r2SCAN-D4//ωB97X-D3(BJ) predicts that the gas-phase dissociative electron attachment e⁻ + GeMe3(NC4H8) → GeMe3 + NC4H8⁻ (ligand: pyrrolidino) (remark: not checked against measurements) has a reaction threshold energy from thermochemistry at 0 K of 2.46 eV.

B2GP-PLYP-D3(BJ)//ωB97X-D3(BJ) gives the gas-phase dissociative ionization e⁻ + ZnH(NHtBu) → ZnH + NHtBu⁺ (rearranged) + 2 e⁻ (remark: not checked against measurements) a reaction threshold energy from thermochemistry at 0 K of 8.32 eV.

B2GP-PLYP-D3(BJ)//ωB97X-D3(BJ) predicts that the gas-phase electron-impact dissociative ionization RuCl₃(NH₂) + e⁻ → NH₂⁺ + RuCl₃ + 2e⁻ (remark: not checked against measurements) has a reaction threshold energy from thermochemistry at 0 K of 13.76 eV.

ωB97M-V//ωB97X-D3(BJ) predicts that the gas-phase ion-pair formation e⁻ + GaMe2(SiCl3) → GaMe2⁺ + SiCl3⁻ + e⁻ (remark: not checked against measurements) has a reaction threshold energy from thermochemistry at 0 K of 6.00 eV.

ωB97M-V//ωB97X-D3(BJ) predicts that the gas-phase dissociative ionization e⁻ + IrCp(chd) → IrCp + chd⁺ + 2 e⁻ (chd: 1,3-cyclohexadiene) (remark: not checked against measurements) has a reaction threshold energy from thermochemistry at 0 K of 12.68 eV.

r2SCAN-D4//ωB97X-D3(BJ) gives dissociative electron attachment to gas-phase NiI₂ yielding NiI⁻ + I (remark: not checked against measurements; a ground state's spin is unsure) a reaction threshold energy from thermochemistry at 0 K of 1.36 eV.

PBE0-D3(BJ)//ωB97X-D3(BJ) gives the gas-phase DEA reaction GeF₃Cl + e⁻ → GeF₂Cl + F⁻ (remark: not checked against measurements) a reaction threshold energy from thermochemistry at 0 K of 1.82 eV.

CCSD(T)//ωB97X-D3(BJ) predicts that the gas-phase dissociative electron attachment e⁻ + Si(NSi2H6) → Si + NSi2H6⁻ (remark: not checked against measurements) has a reaction threshold energy from thermochemistry at 0 K of 1.50 eV.

B2GP-PLYP-D3(BJ)//ωB97X-D3(BJ) gives the gas-phase dissociative electron attachment e⁻ + Si(O)Me → SiO + CH3⁻ (remark: not checked against measurements) a reaction threshold energy from thermochemistry at 0 K of 0.96 eV.

B2GP-PLYP-D3(BJ)//ωB97X-D3(BJ) predicts that the gas-phase dissociative ionization e⁻ + BCl2(StBu) → BCl2⁺ + StBu + 2 e⁻ (remark: not checked against measurements) has a reaction threshold energy from thermochemistry at 0 K of 11.67 eV.

B2GP-PLYP-D3(BJ)//ωB97X-D3(BJ) predicts that the gas-phase electron-impact dissociative ionization Ni(CO)₂(OH₂) + e⁻ → CO⁺ + Ni(CO)(OH₂) + 2e⁻ (remark: not checked against measurements) has a reaction threshold energy from thermochemistry at 0 K of 15.54 eV.

ωB97M-V//ωB97X-D3(BJ) gives the gas-phase ion-pair formation e⁻ + SnMe3(NC4H8) → SnMe2(NC4H8)⁺ + CH3⁻ + e⁻ (ligand: pyrrolidino) (remark: not checked against measurements) a reaction threshold energy from thermochemistry at 0 K of 8.72 eV.

B2GP-PLYP-D3(BJ)//ωB97X-D3(BJ) predicts that the gas-phase dissociative ionization e⁻ + MoO2Cl(OiPr) → MoOCl(OiPr)⁺ + O + 2 e⁻ (remark: not checked against measurements) has a reaction threshold energy from thermochemistry at 0 K of 14.38 eV.

B2GP-PLYP-D3(BJ)//ωB97X-D3(BJ) gives the gas-phase dissociative ionization e⁻ + AlH2(nPr) → AlH(nPr)⁺ + H + 2 e⁻ (remark: not checked against measurements) a reaction threshold energy from thermochemistry at 0 K of 9.74 eV.

ωB97M-V//ωB97X-D3(BJ) gives the gas-phase ion-pair formation e⁻ + SnEt2Cl → SnEtCl⁻ + C2H5⁺ + e⁻ (remark: not checked against measurements) a reaction threshold energy from thermochemistry at 0 K of 8.01 eV.

r2SCAN-D4//ωB97X-D3(BJ) gives the gas-phase dissociative electron attachment e⁻ + TiCl2(NMe2)2 → TiCl2(NMe2) + NMe2⁻ (remark: not checked against measurements) a reaction threshold energy from thermochemistry at 0 K of 2.79 eV.

PBE0-D3(BJ)//ωB97X-D3(BJ) predicts that the gas-phase ion-pair formation e⁻ + HfCp2Cl2 → HfCp2Cl⁺ + Cl⁻ + e⁻ (remark: not checked against measurements) has a reaction threshold energy from thermochemistry at 0 K of 6.96 eV.

B2GP-PLYP-D3(BJ)//ωB97X-D3(BJ) predicts that the gas-phase ion-pair formation e⁻ + SiMe(OMe)3 → SiMe(OMe)2⁺ + OCH3⁻ + e⁻ (remark: not checked against measurements) has a reaction threshold energy from thermochemistry at 0 K of 9.59 eV.

r2SCAN-D4//ωB97X-D3(BJ) predicts that electron-impact polar dissociation of CrH gas to H⁻ + Cr⁺ (remark: not checked against measurements) has a reaction threshold energy from thermochemistry at 0 K of 8.84 eV.

ωB97M-V//ωB97X-D3(BJ) predicts that dissociative ionization of gaseous CrBr by electron impact to form Cr⁺ + Br + 2 e⁻ (remark: not checked against measurements; includes a large, rough spin-orbit shift) has a reaction threshold energy from thermochemistry at 0 K of 10.04 eV.

r2SCAN-D4//ωB97X-D3(BJ) predicts that the gas-phase dissociative ionization e⁻ + GeH2Me2 → GeHMe2⁺ + H + 2 e⁻ (remark: not checked against measurements) has a reaction threshold energy from thermochemistry at 0 K of 10.34 eV.

r2SCAN-D4//ωB97X-D3(BJ) gives the gas-phase dissociative electron attachment e⁻ + SnMe2(NH2)2 → SnMe(NH2)2⁻ + CH3 (remark: not checked against measurements) a reaction threshold energy from thermochemistry at 0 K of 0.80 eV.

CCSD(T)//ωB97X-D3(BJ) predicts that the reaction LaCl₂(NCO)(g) + e⁻ → LaCl₂(g) + NCO⁻(g) (remark: not checked against measurements) has a reaction threshold energy from thermochemistry at 0 K of 1.69 eV.

B2GP-PLYP-D3(BJ)//ωB97X-D3(BJ) gives the gas-phase dissociative electron attachment e⁻ + InMe(NH2)2 → In(NH2)2 + CH3⁻ (remark: not checked against measurements) a reaction threshold energy from thermochemistry at 0 K of 2.72 eV.